Calculated properties

[DFT (r2SCAN)] Si-substituted GaSb (F-43m, Sb-site dopant fraction 6.25%, dopant concentration 1.1×10²¹ cm⁻³), periodic array of neutral dopants, at the undoped r2SCAN+rVV10 lattice (remark: not checked against measurements): theoretical change in Eg due only to the lattice strain from the dopants = 0.135 eV